DFT results

[r2SCAN+rVV10] short-circuited RuAl(110)/Hf0.5Zr0.5O2(001)/RuAl(110) capacitor with a ferroelectric Pca2_1 film, 8 cation planes thick, ordered alloy, CsCl-type RuAl strained to fit the film, abrupt single-domain model, polarization counted from cubic fluorite, with 1/2 O removed and 1/2 N added for each outermost cation at its top interface, polarized away from the top interface, at the interface that the polarization points away from (remark: not checked against measurements): N_contacts/A for N(film)–Ru(electrode) = 7.6 per nm², shortest N(film)–Ru(electrode) distance = 2.00 angstrom, mean contact distance between the film's nitrogen and the electrode's ruthenium atoms = 2.11 angstrom, N_contacts/A for O(film)–Ru(electrode) = 5.0 per nm², shortest O(film)–Ru(electrode) distance = 2.22 angstrom, mean contact distance between the film's oxygen and the electrode's ruthenium atoms = 2.34 angstrom